Relaxed structures from a DFT study of a Ga dangling bond (backed by two As and one O) near the interface of Al2O3 on cation-terminated In0.5Ga0.5As(001)

They can include metastable forms and reference structures, such as a clean host or a free molecule. Learned potentials proposed many of the starting structures, and made any amorphous part.

A reaction's end (Al58As48Ga28H3In28O98, charge -1), relaxed in r2SCAN:
263
Lattice="11.849 0 0 0 11.7451 0 0.4268 0.5867 31.418" pbc="T T T"
In 0.463 0.126 0.047
Ga 9.113 3.149 0.07
In 6.586 5.637 0.113
O 7.932 10.623 0.102
Ga 2.643 3.436 0.319
In 11.426 6.575 0.299
In 6.17 0.055 0.444
Ga 2.909 9.179 0.882
Ga 8.999 9.298 0.873
H 7.238 4.445 1.223
As 4.226 4.943 1.552
As 7.646 1.824 1.66
As 10.23 4.721 1.691
As 1.655 1.706 1.82
As 7.483 7.61 1.77
As 1.491 7.528 1.869
As 10.548 10.83 1.892
As 4.413 10.68 2.002
In 5.882 3.397 2.938
In 11.879 3.248 3.137
Ga 8.986 0.385 3.224
Ga 8.83 6.152 3.211
Ga 2.977 6.117 3.258
In 5.978 9.044 3.332
In 0.052 9.18 3.342
Ga 2.996 0.413 3.389
As 4.461 1.893 4.679
As 10.278 1.868 4.72
As 1.612 4.669 4.712
As 7.483 4.675 4.659
As 4.292 7.643 4.746
As 10.262 7.625 4.685
As 7.61 10.604 4.68
As 1.684 10.602 4.804
In 5.997 0.338 6.128
In 5.951 6.177 6.149
Ga 8.936 9.118 6.148
In 11.873 0.356 6.162
Ga 3.027 3.253 6.16
Ga 8.885 3.278 6.16
In 11.885 6.185 6.152
Ga 3.016 9.13 6.241
As 1.659 1.792 7.641
As 4.371 4.716 7.649
As 10.279 4.722 7.634
As 7.56 7.658 7.625
As 4.409 10.616 7.647
As 10.297 10.589 7.626
As 7.574 1.783 7.656
As 1.633 7.645 7.66
Ga 3.021 0.32 9.094
Ga 8.947 0.305 9.095
In 5.978 3.258 9.111
In 11.892 3.253 9.095
Ga 3.012 6.177 9.094
Ga 8.937 6.198 9.083
In 5.979 9.125 9.11
In 11.879 9.123 9.104
As 4.384 1.782 10.577
As 10.321 1.759 10.582
As 1.636 4.74 10.569
As 7.592 4.738 10.573
As 4.394 7.616 10.573
As 10.31 7.627 10.586
As 1.64 10.594 10.558
As 7.595 10.576 10.58
In 6.029 0.343 12.027
Ga 3.007 3.268 11.995
Ga 8.971 3.268 12.013
Ga 2.985 9.079 11.968
Ga 8.94 9.081 12.033
In 11.913 0.294 12.075
In 6.019 6.191 12.079
In 11.915 6.184 12.088
As 4.381 10.538 13.36
As 7.618 1.846 13.496
As 1.642 1.853 13.489
As 4.393 4.69 13.491
As 10.298 10.519 13.507
As 10.345 4.674 13.557
As 7.638 7.623 13.586
As 1.652 7.68 13.556
Ga 3.062 0.304 14.745
Ga 8.983 0.331 14.895
Ga 3.041 6.156 14.934
In 5.976 9.176 14.897
In 5.956 3.229 15.004
In 11.926 3.251 15.11
Ga 9.005 6.097 15.068
In 11.796 9.026 15.068
As 1.606 10.729 16.212
As 4.503 1.49 16.325
As 7.465 10.788 16.313
As 4.495 7.592 16.38
As 10.372 1.611 16.502
As 7.636 4.567 16.53
As 1.772 4.737 16.494
As 10.381 7.459 16.686
Ga 2.901 9.081 17.406
Ga 8.767 9.136 17.499
Ga 3.085 2.931 17.618
In 6.414 6.473 17.791
In 0.431 0.506 18.023
Ga 8.885 2.851 18.003
O 1.54 8.02 18.158
In 6.102 0.415 18.276
In 0.5 6.208 18.313
O 7.389 8.185 18.39
O 1.643 2.139 18.576
O 7.884 1.505 18.918
O 4.363 3.341 18.933
H 9.645 3.746 19.018
O 2.835 10.037 19.093
O 8.779 10.176 19.129
O 3.411 6.032 19.51
O 4.358 0.707 19.587
Al 1.387 8.996 19.6
O 5.753 10.257 19.681
O 0.773 4.636 19.764
Al 4.619 4.844 19.781
O 6.106 5.84 19.786
Al 7.25 9.313 19.767
O 11.535 9.342 19.846
O 11.704 11.768 19.957
Al 1.192 2.966 20.066
Al 10.233 10.65 20.131
Al 4.074 10.794 20.145
O 11.834 6.966 20.475
Al 4.415 2.25 20.565
Al 8.063 1.47 20.738
O 11.507 2.507 20.801
O 6.32 2.196 20.883
Al 3.15 6.817 20.999
O 2.311 8.322 20.953
O 9.626 0.492 21.113
O 2.644 2.933 21.081
O 7.244 8.213 21.194
Al 0.513 5.518 21.251
Al 11.052 8.348 21.345
O 4.804 4.021 21.364
Al 6.249 6.714 21.358
O 9.633 9.554 21.424
O 8.614 3.093 21.491
Al 11.471 0.857 21.644
O 3.245 10.611 21.803
Al 10.344 3.286 21.933
Al 6.755 3.679 21.9
O 7.391 11.904 21.891
O 2.178 5.662 21.992
O 4.604 6.929 21.988
O 4.354 1.191 22.153
O 11.015 4.906 22.23
O 6.978 5.429 22.344
O 1.306 0.915 22.376
Al 3.121 4.076 22.434
O 9.945 7.39 22.466
Al 8.54 8.547 22.497
O 0.39 9.046 22.529
Al 2.208 9.242 22.482
Al 6.035 1.069 22.588
Al 9.029 11.466 22.793
Al 2.929 12.101 22.811
O 10.913 11.426 23.032
O 11.068 2.287 23.216
O 6.567 2.673 23.341
Al 10.335 6.029 23.491
O 1.655 3.736 23.598
O 2.938 8.091 23.643
O 4.214 4.739 23.692
O 8.587 9.949 23.675
Al 1.107 2.044 23.788
Al 3.858 6.547 23.812
O 7.651 7.665 23.823
Al 11.858 10.214 23.831
O 8.88 1.152 23.919
Al 7.333 5.963 24.032
O 1.845 10.319 24.079
O 9.006 5.146 24.202
O 2.856 1.285 24.344
O 6.217 12.171 24.348
O 11.814 6.347 24.435
Al 7.373 1.748 24.584
Al 1.239 5.09 24.731
O 5.331 6.78 24.748
Al 10.369 1.633 24.87
Al 8.219 8.91 25.101
Al 2.458 8.967 25.115
O 12.147 1.401 25.209
Al 5.095 4.645 25.245
O 6.859 4.754 25.226
O 11.067 9.525 25.238
O 2.688 5.921 25.254
O 6.393 9.503 25.396
O 9.524 7.524 25.537
O 10.301 3.317 25.735
Al 8.601 4.101 25.671
Al 11.462 7.749 25.712
Al 6.109 11.19 25.829
Al 3.743 1.449 25.878
Al 5.443 8.118 25.927
O 7.882 2.485 26.046
O 4.687 3.006 25.953
O 1.298 8.292 26.219
O 3.779 8.725 26.238
O 9.795 12.19 26.224
O 1.087 4.275 26.3
O 4.607 11.773 26.513
O 8.634 9.658 26.697
Al 10.329 10.469 26.712
Al 0.786 1.013 26.831
O 4.593 5.335 26.915
Al 2.673 5.08 27.029
O 2.439 1.468 27.11
Al 11.461 3.635 27.073
Al 9.433 6.62 27.052
O 11.197 6.552 27.056
O 6.624 7.425 27.099
O 12.143 11.139 27.061
O 8.81 4.995 27.203
O 6.98 12.01 27.175
Al 8.512 1.206 27.323
Al 2.652 8.066 27.624
Al 4.924 3.63 27.73
O 11.591 2.036 27.838
O 1.961 6.423 27.989
Al 7.669 8.793 28.045
O 3.165 3.781 28.197
Al 5.672 6.279 28.162
O 10.86 9.421 28.221
Al 5.452 12.071 28.347
O 6.364 4.551 28.437
O 4.219 7.514 28.434
O 4.956 2.056 28.457
O 8.922 2.584 28.47
Al 12.149 6.178 28.469
O 8.91 7.433 28.458
O 6.087 9.646 28.46
Al 0.395 10.397 28.634
Al 8.13 4.153 28.666
O 11.786 4.463 28.666
O 1.997 9.497 28.698
Al 3.119 1.935 28.753
O 9.278 11.974 28.762
O 3.751 11.868 29.128
Al 10.549 1.417 29.19
Al 10.023 8.444 29.478
Al 5.233 8.51 29.481
O 8.463 9.463 29.526
O 11.473 7.17 29.692
O 11.765 11.763 29.707
O 6.226 7.045 29.797
Al 3.06 10.45 29.773
Al 8.116 11.127 29.773
O 6.559 11.998 29.809
O 1.757 2.123 29.9
Al 0.656 3.514 30.021
O 8.557 4.715 30.269
O 10.929 2.639 30.558
O 4.199 9.351 30.611
H 4.103 3.36 30.756
O 1.451 4.677 31.056
O 10.456 8.788 31.205
O 2.157 10.789 31.24

A reaction's end (Al58As48Ga28H3In28O98, charge -1), relaxed in r2SCAN:
263
Lattice="11.849 0 0 0 11.7451 0 0.4268 0.5867 31.418" pbc="T T T"
In 0.437 0.106 0.027
Ga 9.196 3.105 0.065
O 7.941 10.618 0.105
In 11.363 6.612 0.321
In 6.189 0.041 0.459
Ga 2.263 3.71 0.842
Ga 2.917 9.179 0.884
Ga 8.947 9.265 0.921
As 4.179 5.035 1.519
As 7.641 1.869 1.63
As 10.186 4.737 1.716
As 7.394 7.578 1.751
As 1.546 1.655 1.894
As 1.448 7.564 1.877
As 10.517 10.843 1.887
As 4.414 10.688 2.016
In 5.88 3.47 2.875
Ga 8.948 0.404 3.216
In 11.78 3.271 3.244
Ga 8.771 6.213 3.222
Ga 2.861 6.108 3.293
Ga 3.026 0.424 3.425
In 5.998 9.051 3.351
In 11.876 9.221 3.352
As 4.47 1.959 4.66
As 7.454 4.7 4.66
As 4.255 7.65 4.726
As 10.24 7.657 4.695
As 7.586 10.642 4.712
As 10.216 1.847 4.77
As 1.545 4.679 4.79
As 1.676 10.624 4.815
In 5.974 0.382 6.136
In 5.912 6.201 6.147
In 11.862 0.362 6.188
Ga 3.014 3.268 6.182
Ga 8.836 3.296 6.183
In 11.829 6.225 6.2
Ga 3.001 9.131 6.243
Ga 8.912 9.144 6.161
As 7.535 7.671 7.627
As 4.39 10.636 7.641
As 10.28 10.601 7.646
As 1.648 1.805 7.656
As 7.543 1.803 7.687
As 4.355 4.735 7.665
As 10.235 4.738 7.656
As 1.614 7.666 7.679
Ga 3.006 0.326 9.104
Ga 8.932 0.322 9.109
In 5.957 3.284 9.138
In 11.874 3.273 9.098
Ga 2.994 6.195 9.106
Ga 8.899 6.213 9.101
In 5.962 9.148 9.107
In 11.863 9.141 9.125
As 4.366 1.792 10.587
As 10.31 1.776 10.59
As 1.62 4.753 10.575
As 7.572 4.754 10.601
As 4.383 7.636 10.576
As 10.29 7.638 10.593
As 1.627 10.608 10.575
As 7.581 10.588 10.586
In 6.018 0.356 12.032
Ga 2.991 3.279 12.001
Ga 8.962 3.281 12.023
Ga 2.975 9.09 11.976
Ga 8.927 9.094 12.04
In 11.9 0.311 12.084
In 6 6.214 12.093
In 11.899 6.197 12.092
As 4.374 10.548 13.363
As 1.632 1.864 13.496
As 7.612 1.854 13.501
As 4.381 4.701 13.494
As 10.288 10.53 13.512
As 10.339 4.684 13.564
As 7.631 7.635 13.596
As 1.643 7.688 13.559
Ga 3.056 0.314 14.746
Ga 8.978 0.342 14.9
Ga 3.031 6.164 14.938
In 5.97 9.189 14.901
In 5.949 3.24 15.002
In 11.921 3.262 15.115
Ga 8.999 6.106 15.073
In 11.789 9.034 15.069
As 1.603 10.733 16.21
As 4.505 1.493 16.32
As 7.466 10.792 16.316
As 4.494 7.598 16.377
As 10.373 1.618 16.505
As 7.631 4.571 16.529
As 1.772 4.741 16.498
As 10.382 7.463 16.687
Ga 2.901 9.086 17.4
Ga 8.769 9.137 17.497
Ga 3.09 2.933 17.614
In 6.411 6.479 17.788
In 0.433 0.509 18.02
Ga 8.887 2.86 18.001
O 1.545 8.02 18.153
In 6.11 0.417 18.271
In 0.501 6.211 18.313
O 7.391 8.187 18.388
O 1.653 2.135 18.573
O 7.895 1.505 18.914
O 4.371 3.338 18.929
H 9.642 3.762 19.015
O 2.84 10.038 19.089
O 8.785 10.174 19.13
O 3.424 6.03 19.506
O 4.367 0.704 19.58
Al 1.396 8.996 19.595
O 5.759 10.252 19.683
O 0.788 4.632 19.761
Al 4.63 4.841 19.776
O 6.117 5.837 19.782
Al 7.256 9.311 19.766
O 11.542 9.334 19.84
O 11.716 11.759 19.955
Al 1.204 2.962 20.062
Al 10.242 10.644 20.127
Al 4.082 10.791 20.139
O 11.846 6.96 20.471
Al 4.426 2.247 20.557
Al 8.077 1.464 20.732
O 11.517 2.5 20.792
O 6.332 2.191 20.875
O 2.323 8.319 20.946
Al 3.164 6.816 20.995
O 9.638 0.485 21.108
O 2.655 2.929 21.079
Al 0.531 5.514 21.248
O 7.256 8.208 21.191
Al 11.063 8.342 21.34
O 4.816 4.016 21.358
Al 6.262 6.71 21.354
O 9.645 9.549 21.422
O 8.628 3.087 21.484
Al 11.482 0.851 21.637
O 3.256 10.605 21.799
Al 10.357 3.283 21.925
Al 6.769 3.673 21.89
O 7.403 11.898 21.885
O 2.195 5.658 21.99
O 4.618 6.926 21.986
O 4.367 1.186 22.143
O 11.033 4.9 22.224
O 6.993 5.421 22.334
O 1.319 0.909 22.367
Al 3.137 4.071 22.429
O 9.962 7.383 22.464
Al 8.553 8.538 22.493
O 0.401 9.04 22.522
Al 2.218 9.237 22.476
Al 6.048 1.065 22.577
Al 9.04 11.455 22.787
Al 2.942 12.096 22.801
O 10.924 11.421 23.03
O 11.082 2.28 23.206
O 6.582 2.668 23.332
Al 10.358 6.022 23.486
O 1.671 3.732 23.596
O 2.941 8.079 23.636
O 4.227 4.731 23.689
O 8.599 9.938 23.671
Al 1.122 2.04 23.775
Al 3.867 6.539 23.806
O 7.663 7.652 23.816
Al 11.867 10.205 23.825
O 8.893 1.142 23.914
Al 7.36 5.948 24.019
O 1.853 10.312 24.073
O 9.028 5.127 24.182
O 2.874 1.281 24.333
O 6.226 12.169 24.338
O 11.836 6.33 24.436
Al 7.386 1.743 24.575
Al 1.267 5.079 24.74
O 5.334 6.766 24.749
Al 10.388 1.619 24.856
Al 8.225 8.895 25.095
Al 2.464 8.96 25.107
O 12.167 1.386 25.193
Al 5.112 4.657 25.244
O 6.88 4.746 25.216
O 11.08 9.508 25.23
O 2.714 5.912 25.265
O 6.399 9.499 25.371
O 9.545 7.506 25.522
Al 8.631 4.087 25.649
O 10.332 3.302 25.727
Al 11.478 7.732 25.708
Al 6.121 11.182 25.814
Al 3.767 1.445 25.861
Al 5.447 8.119 25.912
O 7.906 2.474 26.036
O 4.707 3.004 25.952
O 1.311 8.278 26.215
O 3.787 8.731 26.222
O 9.822 12.172 26.213
O 1.124 4.258 26.307
O 4.623 11.77 26.502
O 8.641 9.644 26.686
Al 10.338 10.447 26.7
Al 0.809 0.993 26.809
O 4.626 5.322 26.929
Al 9.449 6.615 27.044
O 12.166 11.119 27.038
O 2.459 1.465 27.093
Al 11.492 3.625 27.069
Al 2.7 5.072 27.051
O 11.214 6.541 27.059
O 6.645 7.431 27.062
O 8.845 4.982 27.175
O 6.999 11.998 27.158
Al 8.537 1.174 27.301
Al 2.665 8.058 27.615
Al 4.965 3.615 27.725
O 11.642 2.027 27.833
O 1.971 6.414 27.999
Al 7.656 8.782 28.04
O 3.209 3.772 28.229
Al 5.711 6.289 28.152
O 10.864 9.416 28.216
Al 5.476 12.024 28.341
O 8.995 2.549 28.427
O 6.419 4.526 28.434
O 8.917 7.428 28.443
O 4.226 7.521 28.407
O 6.066 9.672 28.434
O 4.982 2.036 28.465
Al 12.155 6.179 28.483
Al 8.194 4.113 28.621
Al 0.411 10.379 28.61
Al 3.142 1.903 28.728
O 11.831 4.45 28.669
O 2.006 9.485 28.693
O 9.297 11.95 28.755
O 3.762 11.848 29.11
Al 10.565 1.405 29.155
Al 10.009 8.445 29.474
Al 5.245 8.504 29.469
O 8.45 9.457 29.512
O 6.269 7.071 29.722
O 11.468 7.176 29.7
O 11.799 11.761 29.667
Al 3.068 10.437 29.77
Al 8.131 11.121 29.778
O 6.578 11.999 29.811
O 1.851 2.143 29.948
Al 0.699 3.494 30.014
O 8.75 4.648 30.185
O 10.994 2.589 30.557
H 5.134 2.706 30.648
O 4.204 9.341 30.61
O 1.367 4.718 31.088
O 10.419 8.797 31.208
O 2.172 10.801 31.237
H 5.003 2.929 31.354
In 7.133 5.931 31.375

A reaction's end (Al58As48Ga28H3In28O98, charge -1), relaxed in r2SCAN:
263
Lattice="11.849 0 0 0 11.7451 0 0.4268 0.5867 31.418" pbc="T T T"
In 0.409 0.072 0.074
H 5.504 2.921 0.079
Ga 2.572 3.046 0.079
Ga 9.147 3.128 0.118
O 7.909 10.601 0.118
In 11.452 6.709 0.29
In 6.169 0.095 0.457
As 4.841 4.047 0.93
Ga 2.886 9.143 0.869
Ga 8.973 9.279 0.876
As 10.313 4.738 1.649
As 7.778 1.748 1.687
As 1.616 7.375 1.85
As 7.524 7.479 1.762
As 1.64 1.639 1.852
As 10.593 10.715 1.936
As 4.443 10.625 1.979
Ga 3.437 5.851 3.039
In 6.059 3.219 3.1
In 0.102 3.288 3.181
Ga 8.919 6.084 3.23
Ga 9.105 0.341 3.26
In 0.178 9.044 3.317
In 5.973 8.963 3.345
Ga 3.047 0.342 3.382
As 7.655 10.554 4.635
As 4.468 1.837 4.711
As 10.345 1.867 4.732
As 1.737 4.713 4.663
As 7.54 4.68 4.713
As 10.32 7.581 4.689
As 4.276 7.619 4.77
As 1.718 10.562 4.803
In 6.047 0.278 6.126
In 0.111 6.124 6.136
Ga 8.977 9.089 6.136
In 11.925 0.332 6.165
Ga 3.016 3.254 6.159
Ga 8.942 3.257 6.194
In 5.96 6.209 6.163
Ga 3.092 9.142 6.269
As 7.609 1.751 7.65
As 4.404 4.693 7.643
As 1.674 7.631 7.649
As 7.606 7.643 7.634
As 10.333 10.566 7.617
As 1.697 1.768 7.654
As 10.327 4.712 7.651
As 4.448 10.626 7.691
Ga 3.062 0.326 9.126
Ga 8.983 0.279 9.095
In 6.008 3.236 9.103
In 11.927 3.231 9.104
Ga 3.044 6.162 9.087
Ga 8.975 6.183 9.093
In 6.016 9.105 9.119
In 11.917 9.095 9.096
As 10.346 1.742 10.585
As 4.417 1.787 10.602
As 1.666 4.729 10.571
As 7.618 4.721 10.57
As 4.42 7.6 10.574
As 10.34 7.619 10.593
As 1.664 10.581 10.557
As 7.625 10.564 10.587
In 6.057 0.332 12.034
Ga 3.033 3.271 12.009
Ga 8.992 3.255 12.012
Ga 3.007 9.067 11.967
Ga 8.966 9.071 12.038
In 11.937 0.278 12.076
In 6.042 6.173 12.077
In 11.942 6.171 12.089
As 4.399 10.53 13.359
As 1.659 1.847 13.489
As 7.638 1.84 13.503
As 4.414 4.691 13.506
As 10.316 10.513 13.513
As 10.363 4.666 13.556
As 7.655 7.613 13.586
As 1.671 7.674 13.559
Ga 3.077 0.297 14.743
Ga 8.997 0.323 14.898
Ga 3.055 6.155 14.94
In 5.989 9.164 14.896
In 5.973 3.221 15.01
In 11.937 3.24 15.108
Ga 9.021 6.091 15.065
In 11.812 9.017 15.07
As 1.615 10.728 16.211
As 4.504 1.492 16.329
As 7.467 10.788 16.31
As 4.503 7.592 16.388
As 10.377 1.607 16.507
As 7.65 4.565 16.532
As 1.775 4.737 16.492
As 10.386 7.46 16.687
Ga 2.906 9.083 17.409
Ga 8.768 9.138 17.497
Ga 3.078 2.933 17.618
In 6.423 6.47 17.79
In 0.434 0.502 18.024
Ga 8.888 2.85 18.004
O 1.538 8.025 18.155
In 6.096 0.417 18.273
In 0.5 6.211 18.305
O 7.391 8.186 18.39
O 1.635 2.143 18.579
O 7.871 1.514 18.921
O 4.351 3.349 18.935
H 9.648 3.737 19.026
O 2.826 10.047 19.094
O 8.768 10.188 19.125
O 3.389 6.038 19.507
O 4.35 0.717 19.594
Al 1.374 9.007 19.591
O 5.743 10.264 19.677
O 0.753 4.643 19.763
Al 4.601 4.855 19.778
O 6.09 5.851 19.786
Al 7.24 9.32 19.759
O 11.521 9.351 19.835
O 11.693 11.777 19.962
Al 1.176 2.974 20.064
Al 10.22 10.661 20.127
Al 4.063 10.805 20.145
O 11.818 6.975 20.473
Al 4.4 2.263 20.565
Al 8.047 1.486 20.738
O 11.494 2.517 20.809
O 6.304 2.213 20.887
O 2.293 8.335 20.949
Al 3.128 6.829 20.993
O 9.61 0.505 21.113
O 2.626 2.944 21.081
Al 0.492 5.528 21.25
O 7.228 8.225 21.19
Al 11.037 8.357 21.337
O 4.785 4.036 21.363
Al 6.23 6.729 21.355
O 9.622 9.561 21.416
O 8.598 3.108 21.494
Al 11.457 0.865 21.641
O 3.23 10.627 21.805
Al 10.328 3.296 21.937
Al 6.739 3.697 21.899
O 7.375 11.926 21.897
O 2.158 5.675 21.991
O 4.583 6.945 21.981
O 4.334 1.214 22.161
O 10.993 4.918 22.232
O 6.958 5.447 22.346
O 1.287 0.929 22.385
Al 3.1 4.087 22.43
O 9.929 7.402 22.466
Al 8.525 8.562 22.49
O 0.37 9.062 22.522
Al 2.189 9.259 22.474
Al 6.017 1.093 22.589
Al 9.009 11.49 22.795
Al 2.912 12.118 22.817
O 10.893 11.447 23.034
O 11.048 2.308 23.229
O 6.551 2.699 23.346
Al 10.312 6.04 23.49
O 1.636 3.751 23.601
O 2.91 8.104 23.636
O 4.19 4.756 23.685
O 8.574 9.966 23.666
Al 1.086 2.059 23.796
Al 3.832 6.561 23.799
O 7.632 7.685 23.818
Al 11.836 10.228 23.822
O 8.86 1.171 23.928
Al 7.305 5.986 24.033
O 1.821 10.335 24.074
O 8.98 5.17 24.217
O 6.196 12.197 24.347
O 2.831 1.296 24.355
O 11.79 6.359 24.438
Al 7.352 1.77 24.589
Al 1.218 5.104 24.733
O 5.308 6.801 24.729
Al 10.345 1.658 24.878
Al 8.194 8.931 25.089
Al 2.431 8.982 25.104
O 12.125 1.441 25.23
Al 5.066 4.659 25.237
O 6.83 4.781 25.235
O 11.046 9.547 25.234
O 2.667 5.934 25.256
O 6.37 9.531 25.366
O 9.501 7.547 25.537
O 10.264 3.342 25.745
Al 8.565 4.127 25.686
Al 11.434 7.767 25.708
Al 6.086 11.211 25.821
Al 3.72 1.462 25.891
O 4.654 3.029 25.945
Al 5.417 8.15 25.89
O 7.852 2.51 26.054
O 1.273 8.308 26.214
O 3.753 8.744 26.222
O 9.769 12.222 26.239
O 1.065 4.288 26.307
O 4.58 11.776 26.505
O 8.606 9.681 26.684
Al 10.301 10.494 26.697
Al 0.773 1.04 26.846
O 4.572 5.352 26.908
Al 2.653 5.092 27.033
Al 9.406 6.638 27.046
O 2.425 1.49 27.13
Al 11.431 3.652 27.065
O 11.17 6.568 27.052
O 6.597 7.464 27.064
O 12.117 11.167 27.062
O 8.773 5.017 27.229
O 6.961 12.029 27.164
Al 8.475 1.241 27.336
Al 2.622 8.082 27.608
Al 4.905 3.645 27.724
O 11.557 2.057 27.853
O 1.934 6.437 27.988
Al 7.63 8.821 28.024
Al 5.64 6.323 28.13
O 3.154 3.8 28.215
O 10.831 9.433 28.195
Al 5.445 12.059 28.343
O 4.96 2.055 28.408
O 4.19 7.54 28.411
O 6.045 9.716 28.409
O 8.851 2.619 28.506
O 6.327 4.596 28.462
Al 12.12 6.195 28.465
O 8.876 7.446 28.453
Al 12.218 10.4 28.62
Al 8.081 4.186 28.699
O 11.728 4.483 28.657
O 1.973 9.515 28.688
Al 3.125 1.94 28.786
O 9.24 11.999 28.77
O 3.743 11.884 29.138
Al 10.535 1.393 29.199
Al 5.206 8.565 29.428
Al 9.994 8.465 29.451
O 8.424 9.478 29.508
O 6.245 7.141 29.713
O 11.44 7.185 29.687
O 11.717 11.742 29.714
Al 3.037 10.468 29.769
Al 8.092 11.14 29.788
O 6.546 12.017 29.821
O 1.672 2.067 29.866
Al 0.596 3.477 29.961
O 8.48 4.746 30.366
O 10.885 2.636 30.549
H 3.956 2.846 30.528
O 4.186 9.37 30.582
O 1.497 4.565 30.984
O 10.44 8.837 31.163
O 2.138 10.778 31.241
In 7.135 6.23 31.353
